First-principles data

Q: What does r²SCAN give for an arsenic dopant on a selenium site (site 1 of 5) in a sheet of NbW4S5Se5 (1 out of 10)?
A: The a is 3.283 angstrom, the b is 28.52 angstrom, the thickness d from the bottommost to the topmost atom is 3.641 angstrom, the mean distance between the dopant and its 3 nearest neighbours is 2.550 angstrom and the relative variation of the area per atom is 0.025 %.

Q: What does r2SCAN+D3(BJ) give for a lithium dopant on a tungsten site in tungstenite (WS2) [No. 194] (1 out of 8)?
A: The a is 3.199 angstrom, the lattice constant c is 12.27 angstrom, the mean distance between the dopant and its 6 nearest neighbours is 2.452 angstrom and the relative change in volume per atom is 0.850 %.

Q: What does r²SCAN give for Nb3Pd2 [No. 139]?
A: The a is 2.800 angstrom and the lattice constant c is 21.09 angstrom.

Task: estimate the r²SCAN result for a copper dopant on a silver site in Ba3MgAg2 [No. 123] (1 out of 8).
Answer: a 4.106 angstrom, lattice constant c 12.87 angstrom, mean distance between the dopant and its 8 nearest neighbours 3.489 angstrom and relative change in volume per atom -0.891 %